Simulation summary

According to r2SCAN+rVV10, RuCp2 adsorbed on bare θ-TaN(0001), ending in Ta (coverage 1.12 per nm², intact) (remark: the program warned about an electronic state; partly dissociated, with a bond stretched by over 18%; the surface is metastable, as it has a lower form) has a shortest bond from adsorbate Ru to surface Ta of 2.59 Å, a shortest bond from adsorbate C to surface Ta of 2.25 Å, a shortest bond from adsorbate H to surface Ta of 1.98 Å, a largest change in Ru-C bond length on adsorption of 0.801 Å, a largest change in C-C bond length on adsorption of 0.099 Å and a largest change in C-H bond length on adsorption of 0.092 Å.